crystal & case & functional & quadrupole coupling eQVzz/h of ¹¹B [MHz] & field-gradient asymmetry η & net spin on the atom (in its Voronoi cell) [electrons] & net s spin on the atom (in its PAW sphere) [electrons] & net p spin on the atom (in its PAW sphere) [electrons] \\
\hline
c-BN & O at the N position complexed with a B vacancy defect (ON–VB), charge -1, spin 1/2, about Cs symmetry, nucleus: B with 4 N at 1.51 to 1.59 Å, 1.51 Å from the atom with the most spin & HSE06 & 0.48 & 0.65 & -0.008 & -0.004 & -0.013 \\